Calculated properties

Compound & Symmetry & System & measured & Functional & Electron effective mass [m_e] \\
\hline
zinc-blende BP & - & uniaxially strained by +0.8% along [001] & unstrained BP (zincblende, F-43m): electron mass = 0.67 m_e (300 K) & PBE+D3(BJ) & 0.31 \\
ordered Sc$_{0.5}$Al$_{0.5}$N & R3m & - & - & DFT (PBEsol) & 1.79 \\
zinc-blende GaAs & F-43m & - & electron mass = 0.067 m_e (bulk) & WC & 0.02 \\
ZnBeS$_2$ & P3m1 & uniaxially strained by -2% along [0001] & - & rSCAN & 0.47 \\